Computed values

formula  symmetry  functional  remark  formation energy per atom [eV/atom]
Zr4Sb2AsP  P-3m1  SOGGA  doubtful: it includes the strain energy of another functional's geometry  -1.14
VMoF6  R-3  hybrid DFT (HSE06)  -  -2.97
ScTiNi  P-62m  DFT (PBEsol)  -  -0.33
Fe2CrCSn  P4/mmm  AM05  doubtful: it includes the strain energy of another functional's geometry  -0.04
MgAg2Zn6  C2/m  PET-OMat-S (machine-learned potential)  doubtful: it relaxed to a cell whose proportions differ from the given one's by over 8%  -0.06
La2Au2Ga  P4/mbm  DFT (PBEsol)  -  -0.72
Mg3HfAu4  P4/mmm  hybrid DFT (HSE06)  doubtful: it includes the strain energy of another functional's geometry  -0.55
Ta3C2N  Ama2  DFT (r2SCAN)  -  -0.64